DFT-r2SCAN gives SrEu (Cmmm) (remark: doubtful: it includes the strain energy of another functional's geometry) a heat of formation of 0.02 eV per atom.